{"formula": "Zr2C", "sg": "P-3m1", "xc": "r²SCAN+rVV10", "shear modulus [GPa]": 53, "Young's modulus [GPa]": 139}